Calculated properties

Calculations on Si–Ge bond oxidation in SiH(OH)2-GeH3 (SiGe cluster model) by aqueous H2O2 (alternative path (not the lowest found) via multi-step oxidation, 3 extra explicit waters, 1 M etchant) with r²SCAN-D4/SMD//B3LYP-D4 (remark: this method missed its lab check; ωB97M-V's barriers for Ge and SiGe are far above those from measured etch rates) yield a Gibbs energy barrier at 25 °C (largest rise from the reactants or any minimum reached first) of 61.9 kJ/mol. Calculations on the aqueous reaction of HF with Si(NH2)3–NHSi(OH)3 (a molecular model of silicon nitride) to cleave the Si–N linkage (1 M etchant, 3 more waters treated explicitly, associative channel) with ωB97M-V/SMD//B3LYP-D4 (remark: this method missed its lab check; probably overstates the barrier, as another protonated group would leave first; ωB97M-V's Si-N barriers are far below those from measured etch rates) yield a Gibbs energy barrier at 25 °C (largest rise from the reactants or any minimum reached first) of 41.4 kJ/mol and a log10 of the Eyring rate per bond in s⁻¹ (25 °C, 1 mol/L of etchant) of 5.5. Calculations on the aqueous cleavage of the Sn-O bond of Sn(OH)2F-OSn(OH)3 (a cluster model of SnO2) by acid hydrolysis with H3O⁺ (3 further explicit waters, etchant at 1 mol/L, hydrolysis) with ωB97M-V/C-PCM//B3LYP-D4 (remark: this method missed its lab check; the metal has fewer neighbors than in many solids, so may react far more easily than its film; the metal may hold too few waters; ωB97M-V's barriers on metals are below measured ones; forms with a further bridge, which can be much lower, were left out) yield a Gibbs energy barrier at 25 °C (largest rise from the reactants or any minimum reached first) of 49.4 kJ/mol and a log10 of the Eyring rate per bond in s⁻¹ (25 °C, 1 mol/L of etchant) of 4.1. Calculations on the aqueous hydrolysis of the silicon model compound Si(OH)3-SiH3 at the Si-Si bond (3 additional explicit water molecules, pure water, associative pathway, not the lowest one found) with ωB97M-V/SMD//B3LYP-D4 (remark: this method missed its lab check) yield a Gibbs energy barrier at 25 °C (largest rise from the reactants or any minimum reached first) of 102.8 kJ/mol.